{"formula": "Ba1 Co1 Ga1 Mg2", "sg": "No. 123", "xc": "r2SCAN", "Ba 5d partial density of states at the Fermi level per eV per Ba atom": 0.73, "Co 3d partial density of states at the Fermi level per eV per Co atom": 0.30, "Ga 4s partial density of states at the Fermi level per eV per Ga atom": 0.008, "Ga 4p partial density of states at the Fermi level per eV per Ga atom": 0.21}
{"formula": "Cu5 Pt1 Zn4", "sg": "No. 12", "xc": "r2SCAN", "Pt 5d partial density of states at the Fermi level per eV per Pt atom": 0.27, "Cu 3d partial density of states at the Fermi level per eV per Cu atom": 0.096, "Zn 3d partial density of states at the Fermi level per eV per Zn atom": 0.007}
{"formula": "Al9 Co3 Sc2", "sg": "No. 63", "xc": "r2SCAN", "Sc 3d partial density of states at the Fermi level per eV per Sc atom": 0.69, "Co 3d partial density of states at the Fermi level per eV per Co atom": 0.63, "Al 3p partial density of states at the Fermi level per eV per Al atom": 0.21}
{"formula": "PtCu5Au2", "sg": "I4/mmm", "xc": "r2SCAN", "Pt 5d partial density of states at the Fermi level per eV per Pt atom": 0.29, "Cu 3d partial density of states at the Fermi level per eV per Cu atom": 0.11, "Au 5d partial density of states at the Fermi level per eV per Au atom": 0.063}
{"formula": "Cu2 Ga1 Mg3", "sg": "No. 227", "xc": "r2SCAN", "Cu 3d partial density of states at the Fermi level per eV per Cu atom": 0.073, "Ga 4s partial density of states at the Fermi level per eV per Ga atom": 0.044, "Ga 4p partial density of states at the Fermi level per eV per Ga atom": 0.37}
{"formula": "Cr1 Ni3 O16 P4", "sg": "No. 6", "xc": "r2SCAN+U", "Ni 3d partial density of states at the Fermi level per eV per Ni atom": 0.12, "Cr 3d partial density of states at the Fermi level per eV per Cr atom": 0.33, "P 3p partial density of states at the Fermi level per eV per P atom": 0.004, "O 2p partial density of states at the Fermi level per eV per O atom": 0.11}
{"formula": "Ag1 La5", "sg": "No. 8", "xc": "r2SCAN", "La 5d partial density of states at the Fermi level per eV per La atom": 1.05, "La 4f partial density of states at the Fermi level per eV per La atom": 0.11, "Ag 4d partial density of states at the Fermi level per eV per Ag atom": 0.074}
{"formula": "ScPdGa2", "sg": "Pnma", "xc": "r2SCAN", "Sc 3d partial density of states at the Fermi level per eV per Sc atom": 0.59, "Pd 4d partial density of states at the Fermi level per eV per Pd atom": 0.17, "Ga 4s partial density of states at the Fermi level per eV per Ga atom": 0.021, "Ga 4p partial density of states at the Fermi level per eV per Ga atom": 0.27}
{"formula": "Al3 Ca4 Mg1", "sg": "No. 57", "xc": "r2SCAN", "Ca 3d partial density of states at the Fermi level per eV per Ca atom": 0.34, "Al 3p partial density of states at the Fermi level per eV per Al atom": 0.30}
{"formula": "Ga1 Te5 Y6", "sg": "No. 12", "xc": "r2SCAN+rVV10", "Y 4d partial density of states at the Fermi level per eV per Y atom": 0.72, "Ga 4s partial density of states at the Fermi level per eV per Ga atom": 0.005, "Ga 4p partial density of states at the Fermi level per eV per Ga atom": 0.12, "Te 5s partial density of states at the Fermi level per eV per Te atom": 0.004, "Te 5p partial density of states at the Fermi level per eV per Te atom": 0.070}
{"formula": "Au1 La1 Pt4", "sg": "No. 216", "xc": "r2SCAN", "La 5d partial density of states at the Fermi level per eV per La atom": 0.28, "La 4f partial density of states at the Fermi level per eV per La atom": 0.056, "Pt 5d partial density of states at the Fermi level per eV per Pt atom": 0.50, "Au 5d partial density of states at the Fermi level per eV per Au atom": 0.049}
{"formula": "As2 Ru2 Y1", "sg": "No. 139", "xc": "r2SCAN", "Y 4d partial density of states at the Fermi level per eV per Y atom": 0.50, "Ru 4d partial density of states at the Fermi level per eV per Ru atom": 0.51, "As 4s partial density of states at the Fermi level per eV per As atom": 0.024, "As 4p partial density of states at the Fermi level per eV per As atom": 0.14}
{"formula": "Co1 Nb1", "sg": "No. 166", "xc": "r2SCAN", "Nb 4d partial density of states at the Fermi level per eV per Nb atom": 0.86, "Co 3d partial density of states at the Fermi level per eV per Co atom": 0.74}
{"formula": "Y2Ir4ZnSn3", "sg": "P-4m2", "xc": "r2SCAN", "Y 4d partial density of states at the Fermi level per eV per Y atom": 0.72, "Ir 5d partial density of states at the Fermi level per eV per Ir atom": 0.48, "Zn 3d partial density of states at the Fermi level per eV per Zn atom": 0.016, "Sn 5s partial density of states at the Fermi level per eV per Sn atom": 0.057, "Sn 5p partial density of states at the Fermi level per eV per Sn atom": 0.39}
{"formula": "TiFe12", "sg": "I4/mmm", "xc": "r2SCAN", "Ti 3d partial density of states at the Fermi level per eV per Ti atom": 0.34, "Fe 3d partial density of states at the Fermi level per eV per Fe atom": 0.42}
{"formula": "Ge2 In1 La4", "sg": "No. 122", "xc": "r2SCAN", "La 5d partial density of states at the Fermi level per eV per La atom": 0.84, "La 4f partial density of states at the Fermi level per eV per La atom": 0.11, "In 5s partial density of states at the Fermi level per eV per In atom": 0.017, "In 5p partial density of states at the Fermi level per eV per In atom": 1.60, "Ge 4s partial density of states at the Fermi level per eV per Ge atom": 0.024, "Ge 4p partial density of states at the Fermi level per eV per Ge atom": 0.57}
{"formula": "Cu3 Pt1 Y2", "sg": "No. 25", "xc": "r2SCAN", "Y 4d partial density of states at the Fermi level per eV per Y atom": 0.96, "Pt 5d partial density of states at the Fermi level per eV per Pt atom": 0.19, "Cu 3d partial density of states at the Fermi level per eV per Cu atom": 0.090}
{"formula": "Al3 Ga4 Zn2", "sg": "No. 156", "xc": "r2SCAN", "Zn 3d partial density of states at the Fermi level per eV per Zn atom": 0.011, "Ga 4s partial density of states at the Fermi level per eV per Ga atom": 0.11, "Ga 4p partial density of states at the Fermi level per eV per Ga atom": 0.26, "Al 3p partial density of states at the Fermi level per eV per Al atom": 0.25}
{"formula": "Tb3Mn3Ga2Si", "sg": "P-62m", "xc": "r2SCAN", "Tb 5d partial density of states at the Fermi level per eV per Tb atom": 0.55, "Mn 3d partial density of states at the Fermi level per eV per Mn atom": 0.50, "Ga 4s partial density of states at the Fermi level per eV per Ga atom": 0.006, "Ga 4p partial density of states at the Fermi level per eV per Ga atom": 0.23, "Si 3p partial density of states at the Fermi level per eV per Si atom": 0.13}
{"formula": "Ag9 Au1 Pd2", "sg": "No. 2", "xc": "r2SCAN", "Pd 4d partial density of states at the Fermi level per eV per Pd atom": 0.32, "Ag 4d partial density of states at the Fermi level per eV per Ag atom": 0.041, "Au 5d partial density of states at the Fermi level per eV per Au atom": 0.073}
{"formula": "Ag1 Ni3 Sb8", "sg": "No. 148", "xc": "r2SCAN", "Ni 3d partial density of states at the Fermi level per eV per Ni atom": 0.31, "Ag 4d partial density of states at the Fermi level per eV per Ag atom": 0.073, "Sb 5s partial density of states at the Fermi level per eV per Sb atom": 0.038, "Sb 5p partial density of states at the Fermi level per eV per Sb atom": 0.28}
{"formula": "Ga1 Mg3", "sg": "No. 139", "xc": "r2SCAN", "Ga 4s partial density of states at the Fermi level per eV per Ga atom": 0.054, "Ga 4p partial density of states at the Fermi level per eV per Ga atom": 0.56}
{"formula": "Mn1 Nb6 Ru1", "sg": "No. 139", "xc": "r2SCAN", "Nb 4d partial density of states at the Fermi level per eV per Nb atom": 0.56, "Mn 3d partial density of states at the Fermi level per eV per Mn atom": 0.77, "Ru 4d partial density of states at the Fermi level per eV per Ru atom": 0.28}
{"formula": "In1 Ni3 Sn5", "sg": "No. 12", "xc": "r2SCAN", "Ni 3d partial density of states at the Fermi level per eV per Ni atom": 0.24, "In 5s partial density of states at the Fermi level per eV per In atom": 0.059, "In 5p partial density of states at the Fermi level per eV per In atom": 0.19, "Sn 5s partial density of states at the Fermi level per eV per Sn atom": 0.057, "Sn 5p partial density of states at the Fermi level per eV per Sn atom": 0.24}
{"formula": "Ag5 Ba1 Sn7", "sg": "No. 44", "xc": "r2SCAN", "Ba 5d partial density of states at the Fermi level per eV per Ba atom": 0.35, "Ag 4d partial density of states at the Fermi level per eV per Ag atom": 0.048, "Sn 5s partial density of states at the Fermi level per eV per Sn atom": 0.086, "Sn 5p partial density of states at the Fermi level per eV per Sn atom": 0.37}
{"formula": "Ge2 Sb1 Sr2", "sg": "No. 127", "xc": "r2SCAN+rVV10", "Sr 4d partial density of states at the Fermi level per eV per Sr atom": 0.16, "Ge 4s partial density of states at the Fermi level per eV per Ge atom": 0.031, "Ge 4p partial density of states at the Fermi level per eV per Ge atom": 0.28, "Sb 5s partial density of states at the Fermi level per eV per Sb atom": 0.048, "Sb 5p partial density of states at the Fermi level per eV per Sb atom": 0.22}
{"formula": "Sr3Rh4Si4", "sg": "I-43m", "xc": "r2SCAN", "Sr 4d partial density of states at the Fermi level per eV per Sr atom": 0.31, "Rh 4d partial density of states at the Fermi level per eV per Rh atom": 0.35, "Si 3p partial density of states at the Fermi level per eV per Si atom": 0.32}
{"formula": "B6 Cr2 Pa1", "sg": "No. 71", "xc": "r2SCAN", "Pa 6d partial density of states at the Fermi level per eV per Pa atom": 0.17, "Pa 5f partial density of states at the Fermi level per eV per Pa atom": 0.93, "Cr 3d partial density of states at the Fermi level per eV per Cr atom": 1.14, "B 2p partial density of states at the Fermi level per eV per B atom": 0.084}
{"formula": "Hf6 In1 Zn5", "sg": "No. 71", "xc": "r2SCAN", "Hf 5d partial density of states at the Fermi level per eV per Hf atom": 0.87, "Zn 3d partial density of states at the Fermi level per eV per Zn atom": 0.011, "In 5s partial density of states at the Fermi level per eV per In atom": 0.015, "In 5p partial density of states at the Fermi level per eV per In atom": 0.17}
{"formula": "CuFeCrSe4", "sg": "P4122", "xc": "r2SCAN", "Cu 3d partial density of states at the Fermi level per eV per Cu atom": 0.13, "Fe 3d partial density of states at the Fermi level per eV per Fe atom": 0.40, "Cr 3d partial density of states at the Fermi level per eV per Cr atom": 0.083, "Se 4p partial density of states at the Fermi level per eV per Se atom": 0.20}
{"formula": "Rh1 Sn1 Sr1", "sg": "No. 12", "xc": "r2SCAN", "Sr 4d partial density of states at the Fermi level per eV per Sr atom": 0.21, "Rh 4d partial density of states at the Fermi level per eV per Rh atom": 0.49, "Sn 5s partial density of states at the Fermi level per eV per Sn atom": 0.021, "Sn 5p partial density of states at the Fermi level per eV per Sn atom": 0.42}
{"formula": "TiCoAs", "sg": "Pnma", "xc": "r2SCAN", "Ti 3d partial density of states at the Fermi level per eV per Ti atom": 0.21, "Co 3d partial density of states at the Fermi level per eV per Co atom": 0.31, "As 4s partial density of states at the Fermi level per eV per As atom": 0.001, "As 4p partial density of states at the Fermi level per eV per As atom": 0.027}